Compound; Symmetry; Theory; ΔE_f [eV per atom]
ordered Sn0.625Si0.375; P-43m; SOGGA; 0.13